Computed values

r²SCAN run on amorphous InGaZnO4 of low density (5.24 g/cm³), O atom (bonded to 2 In and 1 Zn; 2.82 Å from the defect) at an O vacancy holding two H (charge +2; as one H on metal and a hydroxyl; the missing O was bonded to 1 In, 1 Ga and 1 Zn; nearest metals Ga at 1.6 Å, Zn at 2.0 Å, Zn at 3.0 Å, In at 3.0 Å and In at 3.6 Å) (remark: not checked against measurements; a learned potential made the glass; without the cell's charged background, about 0.2 eV higher per unit of positive charge; with the core hole its sign may differ) finished: initial-state O 1s core-level shift (CLS) from the mean O binding energy in the defect-free film = 0.52 eV, initial-state chemical shift of the O 1s XPS binding energy from the same atom's defect-free value = 0.50 eV